Task: estimate the DD-r2SCAN result for the Ti-vacancy pair (TiGa–VO) in monoclinic Ga2O3 (on the Ga site with 6 O neighbours at a mean 2.00 Å and the O site with 4 Ga neighbours at a mean 2.01 Å, net spin 1 μB at charge +2 and 0 μB at charge +1, in a metastable form at charge +1) (remark: one charge is never the lowest (negative U); it has rearranged away from the named sites; the pair isn't bound at some charges; such values missed their lab check).
Answer: vertical photoionization energy for electron emission from charge state +1 3.55 eV